DFT results

Task: estimate the PBE result for V(Y) (q = 0) (site 1 of 2) in monoclinic yttrium scandium indium nitride Y2Sc3InN6 (No. 8) (calculated in a cell of 24 atoms).
Answer: mean outward shift of the defect site's first shell of neighbours 0.140 Å and largest shift of a host atom 0.170 Å

Task: estimate the rev-vdW-DF2 result for V(Zr) (q = 0) in rhombohedral lead zirconium telluride PbZrTe3 (No. 160) (calculated in a cell of 35 atoms).
Answer: mean outward shift of the defect site's first shell of neighbours -0.017 Å and largest shift of a host atom 0.119 Å

Q: What does PBE give for V(Hg) (q = 0) in stannite-type HgCu2SiTe4 (calculated in a cell of 32 atoms)?
A: The mean outward shift of the defect site's first shell of neighbours is -0.239 Å and the largest shift of a host atom is 0.252 Å.

Task: estimate the PBEsol result for V(Pb) (q = 0) (next to 3 S and 3 Se) in trigonal Pb3S2Se (No. 164) (calculated in a cell of 24 atoms).
Answer: mean outward shift of the defect site's first shell of neighbours 0.079 Å and largest shift of a host atom 0.134 Å

Task: estimate the PBEsol result for V(Cu) (q = 0) (8-fold site) in orthorhombic NiCu3Al4 intermetallic (No. 47) (calculated in a cell of 32 atoms).
Answer: mean outward shift of the defect site's first shell of neighbours -0.088 Å and largest shift of a host atom 0.100 Å

Q: What does r2SCAN give for V(Nb) (q = 0) in orthorhombic Nb4PbCaBa2O12 (No. 69) (calculated in a cell of 40 atoms)?
A: The mean outward shift of the defect site's first shell of neighbours is 0.140 Å and the largest shift of a host atom is 0.537 Å.

Task: estimate the PBE+D3(BJ) result for Cd(Pb) (q = 0) in trigonal lead cadmium iodide PbCdI4 (No. 156) (calculated in a cell of 24 atoms).
Answer: mean outward shift of the defect site's first shell of neighbours -0.183 Å and largest shift of a host atom 0.186 Å

Task: estimate the PBEsol result for Si(Ir) (q = 0) in orthorhombic titanium iridium silicide TiIrSi (No. 62) (calculated in a cell of 24 atoms).
Answer: mean outward shift of the defect site's first shell of neighbours 0.066 Å and largest shift of a host atom 0.133 Å